Crystal; System; Method; Remark; Result
SiOCH model surface of methylated a-SiO₂ (2.8 Si-CH₃/nm², 1.4 OH/nm²); "bis(ethylcyclopentadienyl)ruthenium adsorbed on a full inhibitor layer of 1,3-diisopropylimidazol-2-ylidene (bound by IiPr + H* → C9H17N2*; 0.7 per nm²), surface cell area 1.45 nm², p = 10 Pa"; transition-state theory on rev-vdW-DF2//r2SCAN+rVV10; "not checked against measurements; one patch of a glass that a learned potential made; the slab may have a lower form; with estimated vibrations"; log10 of the fractional coverage of physisorbed or chemisorbed intact molecules in equilibrium with the gas at 250 °C, not counting reactions -7.6
bare Ru(0001); "(cyclopentadienyl)trimethoxohafnium adsorbed on a full inhibitor layer of (dimethylamino)trimethylsilane (bound by SiMe3(NMe2) → SiC5H14N* + ½ H2; 1.9 per nm²), less one molecule per cell,, 1.57 nm² cell, gas at 10 Pa"; transition-state theory on r2SCAN+rVV10; "not checked against measurements; with estimated vibrations"; log10 of the fractional coverage of physisorbed or chemisorbed intact molecules in equilibrium with the gas at 250 °C, not counting reactions 0.0
bare W(110) surface; "MoCl5 adsorbed on a full inhibitor layer of ethanethiol (bound by EtSH → C2H5S* + ½ H2; 6.1 per nm²), surface cell area 1.48 nm², p = 10 Pa"; transition-state theory on r2SCAN+rVV10; "not checked against measurements; each molecule is taken to wait as the bound ion; the adsorbed precursor is ionized, so this holds only at about one per cell; with estimated vibrations"; log10 of the fractional coverage of physisorbed or chemisorbed intact molecules in equilibrium with the gas at 400 °C, not counting reactions 0.0
amorphous Si₃N₄ with surface densities of 4.3 NH₂ and 4.3 NH per nm²; "tetrakis(dimethylamido)titanium adsorbed on a full inhibitor layer of acetic acid (bound by AcOH + NH2* → C2H3O2* + NH3; 4.3 per nm²), surface cell area 1.16 nm², p = 10 Pa"; transition-state theory on r2SCAN+rVV10; "not checked against measurements; one patch of a glass that a learned potential made; the slab has a lower form; with estimated vibrations"; log10 of the fractional coverage of physisorbed or chemisorbed intact molecules in equilibrium with the gas at 250 °C, not counting reactions -7.3